Computed values

formula; system; theory; remark; shortest N–Ti bond length [Å]; largest bond length d(N–Ti) [Å]; interatomic distance of the N-Mo bond (substrate to adsorbate) [Å]
clean TiN(100) slab; "surface N atom (bonded to 5 Ti, and to Mo of the adsorbate; level with the adsorbate-free surface's top heavy atom) beside intact adsorbed MoOCl4, adsorbed at a surface density of 0.86 × 10¹⁴ per cm²"; r2SCAN+rVV10; "partly dissociated, with a bond stretched by over 18%; may be in another magnetic state"; 2.06; 2.18; 2.21